Simulation summary

Task: estimate the r²SCAN result for NaErSe2 (R-3m) (at 300 K).
Answer: κ_lat 3.4 W m⁻¹ K⁻¹, isotope-pure lattice thermal conductivity (LTC) 3.4 W m⁻¹ K⁻¹, lattice thermal conductivity κ_L for 100 nm grains 2.7 W m⁻¹ K⁻¹, lattice thermal diffusivity α_L 2.1 mm²/s, isochoric heat capacity Cv 1.60 MJ/(m³ K) and anharmonic linewidth/frequency (heat-capacity-weighted, %) 1.8

Task: estimate the r²SCAN result for zircon-type LuPO4 (at 600 K).
Answer: κ_lat 7.5 W m⁻¹ K⁻¹, isotope-pure lattice thermal conductivity (LTC) 7.5 W m⁻¹ K⁻¹, lattice thermal conductivity κ_L for 100 nm grains 5.2 W m⁻¹ K⁻¹, lattice thermal diffusivity α_L 2.4 mm²/s, isochoric heat capacity Cv 3.13 MJ/(m³ K) and anharmonic linewidth/frequency (heat-capacity-weighted, %) 2.2

Task: estimate the r2SCAN+U+rVV10 result for InCrF4 (C2/m) (at 300 K).
Answer: κ_ph ∥ a 1.8 W m⁻¹ K⁻¹, lattice contribution to the b-axis thermal conductivity 3.5 W m⁻¹ K⁻¹ and phonon thermal conductivity parallel to c 0.61 W m⁻¹ K⁻¹

Task: estimate the r2SCAN+rVV10 result for Pt2GeO6 (C2/m) (at 300 K).
Answer: κ_ph ∥ a 41 W m⁻¹ K⁻¹, lattice contribution to the b-axis thermal conductivity 110 W m⁻¹ K⁻¹ and phonon thermal conductivity parallel to c 33 W m⁻¹ K⁻¹

Task: estimate the r²SCAN result for 8H-ZnS (P6_3mc) (at 300 K).
Answer: κ_lat 29 W m⁻¹ K⁻¹, isotope-pure lattice thermal conductivity (LTC) 31 W m⁻¹ K⁻¹, lattice thermal conductivity κ_L for 100 nm grains 8.9 W m⁻¹ K⁻¹, lattice thermal diffusivity α_L 15 mm²/s, isochoric heat capacity Cv 1.91 MJ/(m³ K) and anharmonic linewidth/frequency (heat-capacity-weighted, %) 1.8
As measured, ZnS (cubic, F-43m) has a thermal conductivity of 26.6 W/(m K) (single crystal, 298 K).

Q: What does r2SCAN+U give for Cu2GaCrO4 (P-3m1) (at 300 K)?
A: The κ_lat is 40 W m⁻¹ K⁻¹, the isotope-pure lattice thermal conductivity (LTC) is 41 W m⁻¹ K⁻¹, the lattice thermal conductivity κ_L for 100 nm grains is 17 W m⁻¹ K⁻¹, the lattice thermal diffusivity α_L is 14 mm²/s, the isochoric heat capacity Cv is 2.88 MJ/(m³ K) and the anharmonic linewidth/frequency (heat-capacity-weighted, %) is 1.1.

Task: estimate the r2SCAN+rVV10 result for As2Se2S (C2/m) (at 300 K).
Answer: κ_ph ∥ a 0.62 W m⁻¹ K⁻¹, lattice contribution to the b-axis thermal conductivity 2.7 W m⁻¹ K⁻¹ and phonon thermal conductivity parallel to c 0.80 W m⁻¹ K⁻¹

Q: What does r²SCAN give for BaGe2F6 (C2/c) (at 300 K)?
A: The κ_lat is 0.74 W m⁻¹ K⁻¹, the isotope-pure lattice thermal conductivity (LTC) is 0.74 W m⁻¹ K⁻¹, the lattice thermal conductivity κ_L for 100 nm grains is 0.68 W m⁻¹ K⁻¹, the lattice thermal diffusivity α_L is 0.36 mm²/s, the isochoric heat capacity Cv is 2.06 MJ/(m³ K) and the anharmonic linewidth/frequency (heat-capacity-weighted, %) is 7.2.